Computed values

formula  space group  theory  remark  E_f [eV atom⁻¹]
ordered Sn0.25Si0.75Pb2  P3m1  HSE06  doubtful: it includes the strain energy of another functional's geometry  0.43
MnCo2In  Fm-3m  OFR2  -  0.01
ordered Zr0.75Ti0.25Sb  P-3m1  r2SCAN  -  -0.72
ordered In0.75Ga0.25Sb  I-42m  SCAN  doubtful: it includes the strain energy of another functional's geometry  -0.17
Hf3Ge4  Cmcm  MS-B86bl  doubtful: it includes the strain energy of another functional's geometry  -0.55
Ba2Ag2HfS5  C2/m  r2SCAN  -  -1.60
ordered In0.4Ga0.6P  Imm2  r2SCAN  -  -0.44
NaBe4As3  R-3m  PBEsol  -  -0.19